First-principles data

AlTi2O5 (space group Cmcm) by r²SCAN+U → formation energy -3.25 eV atom⁻¹
Pd3CrTe8 (space group C2/m) by r²SCAN+rVV10 → formation energy -0.35 eV atom⁻¹
BaPtBiAs (space group Cmcm) by r²SCAN+rVV10 → formation energy -0.87 eV atom⁻¹
LaMg4Ga3 (space group P4/mmm) by r²SCAN → formation energy -0.39 eV atom⁻¹
MgZrRuPt (space group F-43m) by r²SCAN → formation energy -0.76 eV atom⁻¹
NaInTiCl6 (space group P312) by r²SCAN+U+rVV10 → formation energy -1.62 eV atom⁻¹
CuZnIn2 (space group Amm2) by r²SCAN → formation energy 0.03 eV atom⁻¹
KPaS2 (space group R-3m) by r²SCAN+rVV10 → formation energy -1.73 eV atom⁻¹
CaScMg2Pd4 (space group R-3m) by r²SCAN → formation energy -0.73 eV atom⁻¹
C2H9B3Cl2N4 (space group P-1) by r²SCAN+rVV10 → formation energy -0.64 eV atom⁻¹
HfNi3Ga2 (space group P6_3/mmc) by r²SCAN → formation energy -0.53 eV atom⁻¹
Ag4Au3Ga (space group Immm) by r²SCAN → formation energy -0.03 eV atom⁻¹
Rb2SrZn2Se4 (space group C2/m) by r²SCAN+rVV10 → formation energy -1.39 eV atom⁻¹
HfVSe4 (space group C2/m) by r²SCAN+rVV10 → formation energy -1.14 eV atom⁻¹
NiSnTaO6 (space group P42nm) by r²SCAN+U → formation energy -2.09 eV atom⁻¹
Ti4Ir2O (space group Fd-3m) by r²SCAN → formation energy -1.43 eV atom⁻¹